First-principles data

rev-vdW-DF2 predicts that an ordered monolayer of the carboxylic acid C12H22O2 (R-COOH → RCOO* + H*, R = undec-10-enyl, H* on a surface anion) on clean rutile TiO2(110) (2.61 molecules/nm², 1 per cell) (remark: this kind of calculation missed its lab check; sensitive to the slab's thickness; such changes were mostly too negative) has a change in work function after coating, taken as the vacuum-level step with band bending neglected of -1.41 eV.